monoclinic LiCaYMg3N4 [Pc, No. 7], (102) surface plane
functional: r2SCAN+rVV10
γ_surf: 1.21 J/m^2

orthorhombic Be11PtSe12 [Fdd2, No. 43], (010) surface plane
functional: r2SCAN meta-GGA
remark: perhaps lowered by a distortion
γ_surf: 0.05 J/m^2

monoclinic Li7Zn4InSi4S16 [P2, No. 3], (011) surface plane
functional: r2SCAN meta-GGA
γ_surf: 0.37 J/m^2

rhombohedral Ti4Mn2CoSn [R-3m, No. 166], (11-20) surface plane
functional: r2SCAN meta-GGA
γ_surf: 1.60 J/m^2

KGaTiO4 [I-4], (100) surface
functional: r2SCAN meta-GGA
remark: may be polar
γ_surf: 1.97 J/m^2

Ag2CuO4 [I41/a], (001) surface
functional: r2SCAN+U+rVV10
γ_surf: 0.62 J/m^2

tetragonal Zn2SnGeAs4 [I-4, No. 82], (121) surface plane
functional: r2SCAN meta-GGA
γ_surf: 0.71 J/m^2

monoclinic Be2Ge2As3P [C2, No. 5], (31-1) surface plane
functional: r2SCAN meta-GGA
remark: may be polar
γ_surf: 1.07 J/m^2

orthorhombic YPd4Cu6Au2 [Immm, No. 71], (010) surface plane
functional: r2SCAN meta-GGA
γ_surf: 1.48 J/m^2

LaCu4Ag [F-43m], (110) surface
functional: r2SCAN meta-GGA
γ_surf: 1.32 J/m^2

Ti4V2O9 [P-3c1], (01-12) surface
functional: r2SCAN meta-GGA
γ_surf: 1.34 J/m^2

hexagonal Al3BC [P6_3/mmc, No. 194], (10-11) surface plane
functional: r2SCAN meta-GGA
γ_surf: 1.95 J/m^2